Computed values

With GGA-PBEsol, we obtain for an adsorbed Re4 cluster on an α-cristobalite SiO₂(101) slab with areal densities of 2.4 nm⁻² for OSi(CH3)3 and 2.4 nm⁻² for OH (lowest form found, unreacted with the surface) (remark: the same calculation in r2SCAN+rVV10 missed its lab check; may include a change of the surface itself; an atom lies within the surface; a lower flat form between the capping groups may have been missed; rests on an intact structure that is metastable against reacting with the surface; a cluster changed between flat and heaped in this method; the flat form may be barely stable, or a saddle; the flat form isn't level) an E/atom above the bulk metal of 4.35 eV, an Eb = (E_slab + n E_atom − E_cluster/slab)/n of 4.44 eV and a fragmentation energy into adsorbed clusters of 2 and 2 atoms of 6.00 eV. With r²SCAN+rVV10 on rev-vdW-DF2 geometries, we obtain for an ordered monolayer of the phosphonic acid C4H11O3P (R-PO(OH)2 → RPO3H* + H*, R = butyl, H* on a surface anion) on bare rutile SnO₂(110) (3.11 molecules per nm², 2 per cell) (remark: not checked against measurements; sensitive to the slab's thickness; a proton has passed between the heads, so the equation gives their average form) a ΔE_rxn per molecule (vs uncoated surface + gas, negative if favourable) of -3.95 eV. With RPBE, we obtain for a cluster of 3 Al atoms on bare CoSi₂(111) ending in Si-Co-Si (lowest form found, unreacted with the surface) (remark: the same calculation in r2SCAN+rVV10 missed its lab check) an island binding energy per atom with respect to well-separated adatoms (> 0 if bound) of -0.42 eV, a dissociation energy for loss of one atom as an isolated adatom of -0.11 eV, an E/atom above the bulk metal of -0.23 eV and an Eb = (E_slab + n E_atom − E_cluster/slab)/n of 3.39 eV. Calculations on perovskite (BaTiO₃)_8 containing 3 Ba-site La and 3 Ti-site Al (one quasi-random cell, stress-free, space group Cm) with DD-PBE0 on r²SCAN+rVV10 geometries (remark: not checked against measurements) yield a calculated band gap of 3.26 eV. With ωB97X-D3(BJ), we obtain for the gas-phase ligand exchange RhCl3 + In(CH3)3 → Rh(CH3)Cl2 + In(CH3)2Cl (remark: a ground state's spin is unsure) a Rh–Cl bond distance (reacting bond, first reactant) of 2.16 Å, a Mayer's bond order for the reacting rhodium-chlorine bond in the first-listed reactant of 1.09 and a q_Hirshfeld(Rh) in the first reactant of 0.47 e. With r²SCAN+rVV10, we obtain for a free-standing (101) film of 8 cation layers cut from polar orthorhombic (Pca21) HfO2 (polar axis c, with 2 × (F⁻ added on the positive face and O replaced by F on the negative face) per 36 Å² cell) (remark: not checked against measurements; includes the effect of the field from its faces' net charge; the bare film is only metastable; it may have no barrier to the lower form; only metastable) an E(modified film + released H₂O) − E(bare film + consumed HF), per pair of charges added to the faces of -3.069 eV. Calculations on the mean spectrum of 8 random O atoms in amorphous-phase Ga₂O₃ (defect-free, quenched sample 6, 1 eV broadening, energy scale calibrated to ZnO's measured peak) with r²SCAN with a full core hole (remark: not checked against measurements; a learned potential made the glass) yield a maximum cross-section σ_max of the 1st of 2 O K-edge absorption peaks of 1.09 Mb and an oxygen K-edge photoabsorption cross section at peak 2 of 2 of 0.91 Mb. Calculations on nitrogen on the boron site paired with oxygen replacing nitrogen in h-BN [P6₃/mmc] (at the measured lattice, charge 0, spin 1/2, about Cs symmetry, nucleus: O with 2 B at 1.37 Å, part of the defect, 2.3 Å from the atom with the most spin) with PBEsol on HSE06 geometries yield a ¹⁷O A_iso of -25.0 MHz, a ¹⁷O anisotropic hfi parameter (A∥ − a)/2 of -4.82 MHz, an eQV_zz/h at the ¹⁷O nucleus of 5.66 MHz and a ∫(ρ↑ − ρ↓) dV over the atom's Voronoi cell of 0.029 electrons. Calculations on an O vacancy with added H near the interface of monoclinic HfO₂(001) on amorphous SiO₂ (0.6 Å into the amorphous SiO2 from interface 1) with HSE06 (remark: one site in one model; a metastable level; its rebonding leaves an atom further out short of a bond; this method missed its lab check) yield a Fermi level above the monoclinic HfO₂ VBM at which charge states 0 and -1 have equal formation energy of 4.48 eV. With HSE06 on r²SCAN geometries, we obtain for an O atom (neighbours Ga at 1.85 Å (which has 4 O), Ga at 1.85 Å (5 O), In at 2.12 Å (3 O); 4.66 Å from the defect) at an O vacancy holding one H (charge 0; as H on metal; the missing O was bonded to 1 In and 2 Ga; nearest metals Ga at 1.8 Å, Ga at 2.0 Å, In at 2.5 Å, In at 2.6 Å and Ga at 3.5 Å) in amorphous indium gallium zinc oxide with an atomic ratio of In:Ga:Zn = 2:3:1 (remark: a learned potential made the glass; it may ionize in a larger cell; this form is never the stable one in HSE06) an integrated s spin density within the atom's PAW sphere of 0.011 electrons and a p-projected spin density integrated over the atomic PAW sphere of 0.042 electrons. Calculations on the reaction Rh(C2H4)2(acac)* → Rh(C2H4)2* + acac* on Rh(111) precovered with 7.6 CO per nm² (1.57 nm² cell, acac: acetylacetonate) with optB88-vdW//rev-vdW-DF2 (remark: the same calculation in rev-vdW-DF2 missed its lab check on clean surfaces' barriers; the barrier may be far too high, as the path may not begin at the reactant's lowest pose; DFT didn't follow the whole path) yield an activation barrier relative to the adsorbed reactant of 1.08 eV, an ETS relative to the gas-phase reactant of -0.78 eV and a coverage-induced shift of the transition-state energy from its clean-surface value, both relative to the gas phase of 1.25 eV. Calculations on indium on the phosphorus site in InP (in its lowest form at each charge) with r²SCAN (remark: the spin is unsure) yield a relaxation volume ΔV_rel of the 0 charge state of 18.8 Å3, a lower bound over defect orientations of the formation energy change per unit tensile biaxial strain in the (001) plane, defect charge 0 of -97 meV/%, a largest (most positive or least negative) strain derivative of the formation energy among defect orientations, (001) biaxial tension, q = 0 of -61 meV/%, a strain derivative of the defect formation energy for uniaxial stress along [110] (tensile strain positive), charge state 0, minimum over defect orientations of -77 meV/% and a highest slope of formation energy vs. tensile strain among defect orientations, uniaxial stress along [110], charge 0 of -19 meV/%. Calculations on a Cl atom (in ClHOSn; bonded to Sn) of the adsorbed product of the step O-SnCl3* + H2O → O-SnCl2(OH)* + HCl (earlier: SnCl4 binds at O-H and loses Cl as HCl) on hydroxylated w-ZnO(0001) with a bridging OH coverage of 5.6 nm⁻² (coverage 0.92 per nm²) with r²SCAN+rVV10 (remark: the slab has an unscreened polarization field; the product may have lower forms) yield a Cl–Sn bond length of 2.31 Å and a height h above the top non-H atom of the adsorbate-free slab of 3.6 Å. With HISS, we obtain for iridium replacing zirconium in monoclinic ZrO₂ [P2₁/c] (net spin 1 μB at charge 0 and 0 μB at charge -1) (remark: the host also self-traps holes; such barriers missed their lab check, and real ones can be far lower) a Marcus barrier height for hole trapping at the defect with charge -1 of 1.37 eV. With HISS, we obtain for O vacancy near the amorphous Al₂O₃/amorphous SiO₂ interface (4.7 Å into the amorphous SiO2 from interface 1, at a site bonded to 2 Si) (remark: one site in one model; a metastable level in HSE06; the carrier is trapped on other atoms nearby; its rebonding leaves an atom further out short of a bond; the same calculation in HSE06 missed its lab check) a (+1/0) charge transition level above the a-Al₂O₃ VBM of 2.00 eV. Calculations on the gas-phase ion-pair formation e⁻ + W(CO)4(PMe3) → W(CO)4⁻ + PMe3⁺ + e⁻ with PBE0-D3(BJ)//ωB97X-D3(BJ) (remark: not checked against measurements) yield a thermochemical onset at 0 K of 7.84 eV.